r²SCAN+rVV10 run on WBaSe4 [Pnma] finished: cell volume per atom = 31.2 Å3/atom
revTPSS run on CoFe3B2 [Cmmm] finished: cell volume per atom = 8.7 Å3/atom
r²SCAN run on Hf3Sc2Be3O12 [Ia-3d] finished: cell volume per atom = 9.8 Å3/atom
r²SCAN run on BaO [P63/mmc] finished: cell volume per atom = 24.9 Å3/atom
r²SCAN run on SnY3As2 [P-3m1] finished: cell volume per atom = 26.3 Å3/atom
r²SCAN run on Ti4Fe4La8As3N12S [P4mm] finished: cell volume per atom = 15.9 Å3/atom
r²SCAN+rVV10 run on TiGaBiS5 [P3] finished: cell volume per atom = 22.3 Å3/atom
r²SCAN run on SnGaCa2N3 [P21/m] finished: cell volume per atom = 15.4 Å3/atom